Task: estimate the harmonic transition-state theory on RPBE//rev-vdW-DF2 result for the reaction NiCp(NO)* → Ni(cyclo[CCHCHCHCH])(NO)* + H* on Al-terminated NiAl(100) (remark: an adsorbate's ring lies on the surface, and has nearly left its metal; it probably has a faster way to split).
Answer: log10(k_f/s⁻¹) at 200 °C 2.5, log10(k_f/s⁻¹) at 300 °C 4.4, log10(k_f/s⁻¹) at 400 °C 5.8 and log10 k_b (s⁻¹ per site, unit coverages) at 300 °C 0.3

Task: estimate the HSE06 result for missing N atom near the interface of an Al₂SiO₅ film on GaN(0001) (1.5 Å into GaN from interface 1, Ga-polarity (0001) face of GaN touching Al₂SiO₅, 4 bonds to Ga) (remark: one site in one model; a charge may be bound only by the small cell; this method missed its lab check).
Answer: U_eff (q = -1) 1.59 eV and U_eff (q = -2) 0.05 eV

Q: What does rev-vdW-DF2 give for the band of the Si-O stretch of OH bonded to In and Si (one mode per cell) at the reacting site after the step In-O-H* + HfCl4 → In-O-HfCl3* + HCl (earlier: InMe3 binds at O-H and loses Me as CH4, then H2O replaces the grafted group's Me with OH, releasing CH4 (twice)) on α-cristobalite SiO2(101) with 4.9 single silanols per nm² (1.6 nm² cell) (remark: the product may have lower forms)?
A: The ⟨d⟩ of the stretching bonds is 1.676 angstrom.

Task: estimate the LAK on r²SCAN geometries result for an O atom (bonded to 3 Ga; 2.51 Å from the defect) at an O vacancy with one H 3.0 Å away (charge -1; as H on metal; the missing O was bonded to 3 Ga; the metals nearest to the vacant site are Ga at 1.0 Å, Ga at 1.8 Å, Ga at 2.5 Å, Ga at 3.0 Å and Ga at 3.2 Å) in Ga₂O₃ in the amorphous state (remark: such values missed their lab check; a learned potential made the glass; metals trap two of the electrons; includes a lasting rearrangement of the glass).
Answer: ¹⁷O QCC (C_Q) 5.83 MHz